Calculated properties

At the DFT (PBEsol) level, Sr2SnTiO6 [Fm-3m] shows an a-axis lattice constant of 7.961 Å, a theoretical density of 5.764 g/cm3, a nearest-neighbor distance averaged over all atoms of 2.126 Å, a minimum distance from Sr to its nearest neighbors of 2.815 Å and a longest Sr–neighbour distance in the first coordination sphere of 2.815 Å.